Simulation summary

[MACE-MPA-0 (machine-learned potential)] Ga₂Se₂Te (#109), -1% biaxial strain in the (100) plane: strain energy per atom = 1.037 meV/atom, average in-plane stress (tensile positive) = -0.558 GPa
[MEAM (force field)] hcp Co (P63/mmc), -2.4% uniaxial strain along [1-100], other dimensions held: strain energy per atom = 6.748 meV/atom, applied uniaxial stress (σ > 0 for tension) = -8.377 GPa
[PET-OMat-S (machine-learned potential)] V₄Ti₃Nb₂ (#164), -1% biaxial strain in the (0001) plane: strain energy per atom = 0.905 meV/atom, average in-plane stress (tensile positive) = -0.768 GPa
[HSE06] AuW₃ (#223), +1.6% uniaxial strain along [111]: strain energy per atom = -1.128 meV/atom, applied uniaxial stress (σ > 0 for tension) = -0.501 GPa
[PET-OMAD-S (machine-learned potential)] La2Ni4Sb2CN (C2/m), +1.5% uniaxial strain along [010]: strain energy per atom = 1.670 meV/atom, applied uniaxial stress (σ > 0 for tension) = 2.171 GPa
[MEAM (force field)] MnNi5 (P-62m), -1.5% biaxial strain in the (0001) plane: strain energy per atom = 6.458 meV/atom, average in-plane stress (tensile positive) = -6.397 GPa
[PBEsol] CaSb (P63/mmc), +4.5% biaxial strain in the (0001) plane (remark: doubtful: the k-mesh, or the interpolation on it, may be too coarse): strain energy per atom = 31.72 meV/atom, average in-plane stress (tensile positive) = 3.151 GPa
[PET-OMAD-S (machine-learned potential)] GaV₄S₈ (#216), +1.5% biaxial strain in the (001) plane, other dimensions held: strain energy per atom = 4.055 meV/atom, average in-plane stress (tensile positive) = 2.542 GPa
[PBEsol] ZnCaO₂ (#59), -2.4% biaxial strain in the (001) plane: strain energy per atom = 12.30 meV/atom, average in-plane stress (tensile positive) = -6.972 GPa
[vdW-DF2] CdI2-type SiS₂ (#164), +6.75% shear strain between [0001] and [11-20]: strain energy per atom = 2.103 meV/atom, shear component of the stress tensor = 0.489 GPa
[PBEsol] AlSc₂YN₄ (#12), -1% biaxial strain in the (010) plane: strain energy per atom = 3.255 meV/atom, average in-plane stress (tensile positive) = -4.497 GPa
[PBEsol] Pd₂TeSeS₂ (#1), +1% biaxial strain in the (001) plane, other dimensions held: strain energy per atom = 2.435 meV/atom, average in-plane stress (tensile positive) = 1.902 GPa
[PBEsol] Al₃Pd₄La₂Si (#115), +2.4% biaxial strain in the (100) plane, other dimensions held: strain energy per atom = 16.19 meV/atom, average in-plane stress (tensile positive) = 5.439 GPa
[OFR2] Sn₄AgAuPd₂ (#164), +1.5% uniaxial strain along [0001] (remark: doubtful): strain energy per atom = 0.877 meV/atom
[r2SCAN] In₂Co₂Ir₂ZrHf (#115), -2.4% biaxial strain in the (001) plane, other dimensions held (remark: doubtful): strain energy per atom = 24.11 meV/atom
[MACE-MPA-0 (machine-learned potential)] InHgAs (#12), +2.4% uniaxial strain along [001] (remark: doubtful): strain energy per atom = 0.900 meV/atom, applied uniaxial stress (σ > 0 for tension) = 0.426 GPa